PBEsol+DMFT predicts that Ta2FeZn3 (R-3m, #166) (remark: not the ground state) has a largest lasting moment of a d shell in the paramagnet of 1.008 μB, a largest instantaneous moment of a d shell of 1.971 μB and a mass enhancement of the quasiparticles of 1.670.